DFT results

r2SCAN predicts that an isolated [100] nanowire with a diameter of 0.58 nm, made of rhodium aluminide (space group Pm-3m, no. 221) (6 atoms per unit cell, composition Al3Rh3, T = 300 K, transport along the wire axis) (remark: not checked against measurements) has a ballistic conductance G with a rigid -0.2 eV shift of the Fermi level of 3.87 G₀, a ballistic conductance G with a rigid -0.1 eV shift of the Fermi level of 3.10 G₀, a ballistic conductance G with a rigid +0.1 eV shift of the Fermi level of 3.36 G₀ and a ballistic conductance G with a rigid +0.2 eV shift of the Fermi level of 3.02 G₀.
PBEsol on rescaled r2SCAN geometries predicts that an isolated [10-10] nanowire with a diameter of 0.94 nm, made of ruthenium (space group P63/mmc, no. 194) (24 atoms per unit cell, T = 300 K, transport along the wire axis) (remark: not checked against measurements; functionals differ widely on its moments) has a conductance in the ballistic limit of 7.70 G₀, a specific ballistic conductance G_b/A of 0.871 ×10¹⁵ S/m², a ballistic conductance per unit area normalised by its bulk value of 0.614 and a ratio of electrical conductivity to that of the bulk for a common constant relaxation time of 0.178.
RPBE on rescaled PBEsol geometries predicts that a free-standing 0.64 nm diameter [110] nanowire of Pt (space group Fm-3m) (6 atoms per repeat, 300 K, current along the wire) (remark: not checked against measurements) has a ballistic conductance G with a rigid -0.2 eV shift of the Fermi level of 7.48 G₀, a ballistic conductance G with a rigid -0.1 eV shift of the Fermi level of 6.27 G₀, a ballistic conductance G with a rigid +0.1 eV shift of the Fermi level of 5.97 G₀ and a ballistic conductance G with a rigid +0.2 eV shift of the Fermi level of 6.32 G₀.
r2SCAN predicts that an isolated [110] nanowire with a diameter of 1.55 nm, made of scandium trialuminide (space group Pm-3m, no. 221) (64 atoms per unit cell, composition Al48Sc16, T = 300 K, transport along the wire axis) (remark: not checked against measurements) has a conductance in the ballistic limit of 7.19 G₀, a specific ballistic conductance G_b/A of 0.295 ×10¹⁵ S/m², a ballistic conductance per unit area normalised by its bulk value of 0.516 and a ratio of electrical conductivity to that of the bulk for a common constant relaxation time of 0.219.
PBEsol + non-self-consistent spin-orbit coupling on rescaled r2SCAN geometries gives an isolated [100] nanowire with a diameter of 0.62 nm, made of tungsten (space group Im-3m, no. 229) (6 atoms per unit cell, T = 300 K, transport along the wire axis) (remark: not checked against measurements; very sensitive to the Fermi level) a ballistic conductance G with a rigid -0.2 eV shift of the Fermi level of 6.48 G₀, a ballistic conductance G with a rigid -0.1 eV shift of the Fermi level of 6.46 G₀, a ballistic conductance G with a rigid +0.1 eV shift of the Fermi level of 1.36 G₀ and a ballistic conductance G with a rigid +0.2 eV shift of the Fermi level of 2.84 G₀.
PBEsol on rescaled r2SCAN geometries gives an isolated [0001] nanowire with a diameter of 0.87 nm, made of tungsten carbide (space group P-6m2, no. 187) (16 atoms per unit cell, composition W8C8, T = 300 K, transport along the wire axis) (remark: not checked against measurements) a conductance in the ballistic limit of 6.16 G₀, a specific ballistic conductance G_b/A of 0.818 ×10¹⁵ S/m², a ballistic conductance per unit area normalised by its bulk value of 3.34, a ratio of electrical conductivity to that of the bulk for a common constant relaxation time of 2.42 and a max(G_up, G_down)/G_total in the ballistic limit of 56 %.
RPBE on rescaled r2SCAN geometries predicts that an isolated [100] nanowire with a diameter of 0.46 nm, made of nickel monoaluminide (space group Pm-3m, no. 221) (4 atoms per unit cell, composition Al2Ni2, T = 300 K, transport along the wire axis) (remark: not checked against measurements; the relaxation wasn't fully converged; its moments gain little, and may vanish with more k-points) has a ballistic conductance G with a rigid -0.2 eV shift of the Fermi level of 2.27 G₀, a ballistic conductance G with a rigid -0.1 eV shift of the Fermi level of 3.24 G₀, a ballistic conductance G with a rigid +0.1 eV shift of the Fermi level of 4.70 G₀ and a ballistic conductance G with a rigid +0.2 eV shift of the Fermi level of 4.88 G₀.
PBEsol on rescaled r2SCAN geometries gives an isolated [111] nanowire with a diameter of 0.75 nm, made of cobalt monosilicide (space group P213, no. 198) (32 atoms per unit cell, composition Co16Si16, T = 300 K, transport along the wire axis) (remark: not checked against measurements; partly reconstructed from the ideal cut; a lower magnetic state may have been missed) a conductance in the ballistic limit of 1.37 G₀, a specific ballistic conductance G_b/A of 0.240 ×10¹⁵ S/m², a ballistic conductance per unit area normalised by its bulk value of 3.07, a ratio of electrical conductivity to that of the bulk for a common constant relaxation time of 1.49 and a ratio of majority-spin to total ballistic conductance of 44 %.